{"compound": "Rh(CH3C(O)CHC(CH2)O)(CO)2 adsorbed on the Rh(111) surface", "method": "rev-vdW-DF2", "longest Rh-C bond length in the adsorbate [Å]": 2.03}